Simulation summary

With r²SCAN, we obtain for the nitrogen dangling bond (two silicon neighbors) with added hydrogen close to the interface between Si3N4 and (001) silicon (z = 3.4 Å into amorphous Si3N4, with z = 0 at interface 1) (remark: one site in one model; a lower structure may be missing; not checked against measurements) a binding energy (positive if bound) relative to interstitial H 4.3 Å into the amorphous Si3N4 (Fermi level at the VBM of Si) of 1.32 eV, a binding energy (positive if bound) relative to interstitial H 4.3 Å into the amorphous Si3N4 (Fermi level at mid-gap of Si) of 1.32 eV and a binding energy (positive if bound) relative to interstitial H 4.3 Å into the amorphous Si3N4 (Fermi level at the CBM of Si) of 1.32 eV.